First-principles data

Calculations on PtRh₅Ta₂ (Pbam) with r2SCAN yield a states at Fermi level with spin-orbit coupling of 0.54 per eV per atom and a cohesive energy with spin-orbit coupling of 6.50 eV/atom.